Calculated properties

Task: estimate the r²SCAN result for Fe4Pt [R-3m].
Answer: net magnetization 2.4 μB per atom